Calculations on Np3 Rb3 Se8 U1 in R3̄m with r2SCAN+rVV10 yield an effective hole mass parallel to the ab plane of 1.8 m_0.
With r2SCAN+rVV10, we obtain for K2MnGeSe4 in I-42m an effective hole mass parallel to the ab plane of 5.3 m_0 and a hole mass parallel to the c-axis of 2.3 m_0.
Calculations on Br8 Cs6 Pb1 in R3̄ with r2SCAN+rVV10 yield an effective hole mass parallel to the ab plane of 8.3 m_0.
With DFT-r2SCAN, we obtain for Y2InO4Br in Cmcm an effective hole mass parallel to a of 1.5 m_0, a hole mass parallel to the c-axis of 3.5 m_0 and a m*_h,b of 5.8 m_0.
With DFT-r2SCAN, we obtain for Cs₂CO₃ (cesium carbonate) in P6₃/mmc an effective hole mass parallel to the ab plane of 9.7 m_0 and a hole mass parallel to the c-axis of 24 m_0.
Calculations on Fe₂(TeO₃)₃ (iron(III) tellurite) in Pnma with r2SCAN+U yield a m*_h,b of 2.4 m_0, a hole mass parallel to the c-axis of 2.8 m_0 and an effective hole mass parallel to a of 4.9 m_0.
Calculations on weberite-type Na₂NiInF₇ in Pnma with r2SCAN+U yield a m*_h,b of 3.1 m_0, an effective hole mass parallel to a of 16 m_0 and a hole mass parallel to the c-axis of 30 m_0.
With r2SCAN+U, we obtain for Cr₃(PO₄)₂ (chromium(II) phosphate) in P1̄ an effective mass of holes at 2° to the b-axis of 4.7 m_0 and a hole effective mass m_h* at 4° from the (100) normal of 9.1 m_0.
With DFT-r2SCAN, we obtain for Cu1 Mg1 Pm1 Se3 in P2₁/m a m*_h,b of 0.38 m_0 and a m* of holes at 2° from the a-axis of 3.6 m_0.
Calculations on As2 Ce1 Mn1 O8 in I4̄m2 with r2SCAN+U yield an effective hole mass parallel to the ab plane of 7.1 m_0 and a hole mass parallel to the c-axis of 15 m_0.
With r2SCAN+U+rVV10, we obtain for Br6 Ce1 Fe1 in P3̄1m an effective hole mass parallel to the ab plane of 13 m_0 and a hole mass parallel to the c-axis of 8.1 m_0.
Calculations on thiourea phase I (CH₄N₂S) with r2SCAN+rVV10 yield a hole mass parallel to the c-axis of 0.85 m_0 and a m*_h,b of 1.8 m_0.
With r2SCAN+rVV10, we obtain for Tl2ZnBr8 in C2/m a m*_h,b of 0.70 m_0, a m* of holes at 8° from the normal to (001) of 5.7 m_0 and a m* of holes at 8° from the a-axis of 8.6 m_0.
Calculations on SiSb in C2/m with r2SCAN+rVV10 yield an effective hole mass parallel to a of 0.24 m_0, a m*_h,b of 0.40 m_0 and a m_h* (⊥ ab plane) of 4.5 m_0.
With DFT-r2SCAN, we obtain for Na2 S4 Sb1 Tm1 in P2/m a m* of holes at 3° from the a-axis of 0.29 m_0, a m*_h,b of 1.4 m_0 and a m* of holes at 3° from the normal to (001) of 2.0 m_0.
Calculations on Po1 S1 Th1 in Pnma with r2SCAN+rVV10 yield a hole mass parallel to the c-axis of 0.31 m_0, a m*_h,b of 0.39 m_0 and an effective hole mass parallel to a of 0.97 m_0.